Formula & Space group & Case & Functional & Theoretical E_gap [eV] \\
\hline
Ca3PdCu & - & (010) slab, ~8 Å thick, indexed on the ordered crystal's axes, outermost Ca replaced by Sr & HSE06 & 0.0 \\
Cs2AgAuTe2 & P-6m2, hexagonal & - & HSE06 & 0.2 \\
YGa4 & Imma, orthorhombic & - & PBEsol & 0.0 \\
Mg2CuNiGe2 & - & (010) slab, ~12 Å thick ({001} of the parent tetragonal lattice) & HSEsol & 0.0 \\
In2AsBi (110) surface & I-42d, tetragonal & slab thickness = 9.2 Å & PBEsol & 0.5 \\
Co2Pt3 (110) surface & I4/mmm, tetragonal & slab thickness = 3.8 Å & HSE12s & 0.0 \\
CaPd4In2 & - & (100) film, about 12 Å thick (on the ordered crystal's own axes), with Sr for the outermost Ca & HSEsol & 0.0 \\
metallic lithium & - & (0001) slab, ca. 15 Å thick, outermost lithium exchanged for silver & r²SCAN & 0.0 \\
Mg3Y2Au4 & - & (10-10) slab, thickness ≈ 8 Å, indices referred to the ordered cell & HSE06 & 0.0 \\
GaAlIn3BP6 & Cm & - & HSE06 & 1.3 \\
Ba8Ca & I4/mmm & (100) surface, 6.4 Å film & HSE06 & 0.0 \\
HfNi2B2 & I4/mmm, tetragonal & - & HSE06 & 0.0 \\